[mBEEF] Sc3BiSe4Cl4 (Cm) (remark: doubtful: it includes the strain energy of another functional's geometry): alloy formation enthalpy from the P63mc parent compounds BiSeCl and ScSeCl = -9.522 meV per atom